1. GaZnAuLi3As3 (C2221): DFT-r2SCAN volume 17.7 Å³/atom
2. BiAl2P (I-42d): DFT-r2SCAN electronic permittivity by r2SCAN 10.62